{"compound": "MgZnCl4", "space_group": "C2/m", "system": "-1.6% biaxial strain in the (100) plane", "method": "DFT (LDA)", "remark": "doubtful: it includes the strain energy of another functional's geometry", "E_strain [meV/atom]": -4.472}
{"compound": "AgBr (silver bromide)", "space_group": "F-43m, #216", "system": "+1.5% (001) biaxial strain", "method": "DFT-PBE", "density [g/cm^3]": 4.949, "mean nearest-neighbour distance [Å]": 2.736, "min. Br–1NN distance [Å]": 2.736, "first-shell Br bond distance (max.) [Å]": 2.736, "strain perpendicular to the (001) plane [%]": -2.601, "experiment": "unstrained AgBr (face centered cubic, Fm-3m): density = 6.47 g/cm³"}
{"compound": "TaWNbSi6", "space_group": "Fmm2, #42", "method": "DFT-PBEsol", "density of states N(E) averaged over approximately EF ± 0.2 eV [states/eV per atom]": 0.262}
{"compound": "MgZn3O4", "space_group": "Cm", "system": "-3% biaxial strain in the (100) plane", "method": "rigid-ion Morse (force field)", "volume per atom [Å^3/atom]": 11}
{"compound": "Al2InSb2As", "space_group": "P3m1, #156", "method": "DFT-PBEsol", "formation enthalpy [eV atom⁻¹]": -0.2}
{"compound": "Hf2Zr2Cr3Fe5", "space_group": "P63/mmc", "method": "DFT-PBE", "largest on-site spin moment [Bohr magnetons]": 1.870}
{"compound": "rutile titanium dioxide", "system": "[001] axis strained uniaxially by +2%", "method": "GW (G0W0 from PBE)", "calculated band gap [eV]": 3.1, "experiment": "unstrained TiO2 (rutile, P42/mnm): band gap = 3.0 eV"}
{"compound": "TiZrSr2O6", "space_group": "I4/m, #87", "method": "DFT (LDA)", "remark": "doubtful: it includes the strain energy of another functional's geometry", "formation enthalpy [eV atom⁻¹]": -3.6}
{"compound": "Sb2S3 (antimony sulfide)", "system": "two-dimensional (2D) nanosheet, uniaxial strain εxx = +2.4%, x ∥ shortest lattice vector", "method": "HSE06@PBE", "calculated band gap [eV]": 1.1}
{"compound": "SnSiO4", "space_group": "Cmmm, #65", "system": "under 2 GPa", "method": "DFT-PBEsol", "calculated band gap [eV]": 2.2}
{"compound": "BaPbRu2O6", "space_group": "P4/nbm", "method": "SevenNet-l3i5 (machine-learned potential)", "volume per atom [Å^3/atom]": 13}
{"compound": "AgB", "space_group": "P6_3/mmc, #194", "method": "DFT-PBEsol", "density of states N(E) averaged over approximately EF ± 0.2 eV [states/eV per atom]": 0.244, "average Fermi velocity [10⁵ m/s]": 6.120}
{"compound": "Ge (germanium)", "method": "DFT (LDA)", "K0 [GPa]": 71, "experiment": "bulk modulus = 75 GPa (diamond, single crystal, adiabatic)"}
{"compound": "ZrBaPI", "space_group": "R3m, #160", "system": "-0.8% (10-10) biaxial strain", "method": "DFT-PBE", "remark": "doubtful", "density of states N(E) averaged over approximately EF ± 0.2 eV [states/eV per atom]": 0.354}
{"compound": "Ga3As2Sb", "space_group": "Imm2, #44", "system": "-3% (100) biaxial strain", "method": "MACE-MPA-0+D3(BJ) (machine-learned potential)", "frequency of the lowest Γ-point optical mode (negative values denote imaginary frequencies) [cm-1]": 59.93}
{"compound": "Cu2LaSi2", "space_group": "I4/mmm, #139", "system": "[110] axis strained uniaxially by +4.5%", "method": "DFT-PBE", "density of states N(E) averaged over approximately EF ± 0.2 eV [states/eV per atom]": 0.299}